[DFT (r2SCAN)] a-InGaZnO4 (low density, 4.75 g/cc), Ga atom (bonded to 4 O; 3.87 Å from the defect) at an O vacancy (charge 0; the missing O was bonded to 1 Ga and 2 Zn; nearest metals Ga at 1.5 Å, Zn at 1.7 Å, Zn at 2.8 Å, In at 3.1 Å and Ga at 3.6 Å) (remark: such values missed their lab check; a learned potential made the glass): ⁷¹Ga quadrupole coupling C_Q (eQV_zz/h) = -9.2 MHz, quadrupole asymmetry parameter η = 0.66